Computed values

Calculations on Cu5O2(PO4)2 (P-1) with r²SCAN+U+rVV10 yield a rigidity modulus of 48 GPa and an E-modulus of 123 GPa.